First-principles data

[r2SCAN+rVV10] tetragonal PtCo2Ti in P4/mmm, no. 123, -1.5% biaxial strain in the (001) plane (remark: doubtful): magnetic moment per atom = 0.5 Bohr magnetons per atom
[DFT-PBEsol] PtMn in P4/mmm, -0.8% uniaxial strain along [001]: magnetic moment per atom = 0.0 Bohr magnetons per atom
[HISS] orthorhombic V2K2Br5Cl in Amm2, no. 38 (remark: not the ground state): magnetic moment per atom = 0.6 Bohr magnetons per atom
[WC] tetragonal SnMnSr2O6 in I4/m, no. 87: magnetic moment per atom = 0.3 Bohr magnetons per atom
[DFT-PBEsol] TbSH in P4/nmm: magnetic moment per atom = 2.0 Bohr magnetons per atom
[DFT (r2SCAN)] AlB2-type ErSi2 (remark: not the ground state): magnetic moment per atom = 0.9 Bohr magnetons per atom
[DFT-PBEsol] monoclinic PtNiCo4Fe6 in C2/m, no. 12: magnetic moment per atom = 2.0 Bohr magnetons per atom
[DFT (LDA)] cubic VZr2Ti in F-43m, no. 216: magnetic moment per atom = 0.3 Bohr magnetons per atom
[OFR2] LaCo2Ga2B in P4/mmm: magnetic moment per atom = 0.3 Bohr magnetons per atom
[DFT (r2SCAN)] zircon VDyO4: magnetic moment per atom = 0.8 Bohr magnetons per atom
[DFT-PBEsol] TiMnMo in Imma: magnetic moment per atom = 0.1 Bohr magnetons per atom
[DFT (LDA)] hexagonal Au2Ni3Y in P6/mmm, no. 191, on the lattice of YNi3Cu2: magnetic moment per atom = 0.0 Bohr magnetons per atom